CaInPuCl6 [P-31c] by r²SCAN+U → In 5s electron count per atom (filled states) 2.0, band center ε_5s − E<sub>VBM</sub> of occupied In states -1.99 eV, In 5p electron count per atom (filled states) 0.6, Pu 6d electron count per atom (filled states) 1.8, Pu 5f electron count per atom (filled states) 5.2, band center ε_5f − E<sub>VBM</sub> of occupied Pu states -0.57 eV